DFT results

| crystal | space group | method | result |
|---|---|---|---|
| AlGa3In2N6 | P3m1, no. 156 | GFN1-xTB (tight binding) | C44 34.30 GPa; Voigt-Reuss-Hill Poisson ratio ν_VRH 0.301; calculated Vickers hardness (empirical relation) 6.240 GPa; isotropic aggregate V_P 5.209 km s⁻¹; polycrystalline transverse sound velocity 2.781 km s⁻¹; Debye temperature from elastic constants 381.6 K |
| SbScSe2Te | R3m, no. 160 | GW (G0W0@PBE) | computed minimum vertical band gap 1.453 eV |